First-principles data

LuLi₃Ag₂ (space group C2/m, #12) was studied in SOGGA, where its E_form equals -0.05 eV per atom.
The (110) facet of MgVRu₂ (space group P4/mmm, #123) (film 4.2 angstroms in thickness) was studied in DFT (PBEsol), where its DOS near EF (about ±0.2 eV) equals 1.110 states/eV per atom.
Within mBEEF, an O-for-N substitution (O_N) (site 6 of 6) in Sc₂In₃GaN₆ (space group Cm, #8) (1 out of 24) (remark: doubtful: it includes the strain energy of another functional's geometry) is found to have a substitutional energy of -2.22 eV.
The (111) facet of Ca₆Mg₂N (space group Fm3̄m, #225) (film 5.9 angstroms in thickness) was studied in WC (remark: doubtful: it includes the strain energy of another functional's geometry), where its surface formation energy equals 0.57 J m-2.
Within WC, a Sc-for-Sn substitution (Sc_Sn) in L12 Pt₃Sn (1 out of 8) is found to have a DOS near EF (about ±0.4 eV) of 0.381 states/eV per atom.
Within OFR2, a neutral Zn-on-Sn antisite in La2Zn5Sn (space group P21/m) (32-atom cell) is found to have a DOS near EF (about ±0.4 eV) of 0.543 states/eV per atom.
Zr₄Sn₂CN (space group P3̄m1, #164) was studied in r2SCAN meta-GGA, where its length of lattice vector a equals 3.341 Å and its lattice constant c equals 14.63 Å.
The neutral Sc vacancy (V_Sc) (site 3 of 5) in Sc₇AlN₈ (space group P2/m, #10) (supercell of 32 atoms) was studied in HSEsol (remark: doubtful), where its net spin magnetic moment per cell equals 3 Bohr magnetons.
Within r2SCAN meta-GGA, the neutral Ge vacancy (V_Ge) (site 1 of 2) in germanium carbide (space group P2/m, #10) (supercell of 32 atoms) is found to have a theoretical largest spacing between adjacent energy levels near the Fermi level of 0.204 eV and a theoretical HOMO-LUMO gap of 0.204 eV.
Within HSE06 hybrid DFT, the (110) facet of Ta₄NbMo₅ (space group P4/mmm, #123) (film 9.0 angstroms in thickness) (remark: doubtful) is found to have a DOS near EF (about ±0.2 eV) of 0.558 states/eV per atom.
barium tellurate (space group P2₁/c, #14) was studied in HSE06 hybrid DFT, where its theoretical minimum direct band gap equals 4.332 eV.
Neutral antisite Au on the Cr sublattice (Au_Cr) in CrAu₃ (space group I4/mmm, #139) (supercell of 32 atoms) was studied in DFT (PBEsol), where its DOS near EF (about ±0.4 eV) equals 0.347 states/eV per atom, its spin polarization ratio near the Fermi energy equals 3.71 %, its net spin magnetic moment per cell equals 4.609 Bohr magnetons and its largest atomic spin magnetic moment equals 3.690 Bohr magnetons.
Within r2SCAN+SOC, neutral antisite Sn on the Nb sublattice (Sn_Nb) (14-fold site) in Nb₄Sn₃ (space group I4/mmm, #139) (supercell of 35 atoms) is found to have a DOS near EF (about ±0.4 eV) of 0.502 states/eV per atom.
The (112̄0) facet of CdInSbS (space group R3m, #160) (film 6.6 angstroms in thickness) was studied in DFT (PBEsol), where its surface formation energy equals 0.35 J m-2.
The neutral O vacancy (V_O) (site 3 of 4) in BaPbZr₂O₆ (space group Cm, #8) (supercell of 30 atoms) was studied in r2SCAN meta-GGA, where its average outward relaxation of the first-neighbor shell around the defect equals 0.162 Å and its largest host-atom relaxation distance equals 0.914 Å.
Within r2SCAN+rVV10, the (110) facet of Nb₅Cr₄Fe (space group P4/mmm, #123) (film 8.6 angstroms in thickness) is found to have a theoretical electronic band gap of 0.00 eV.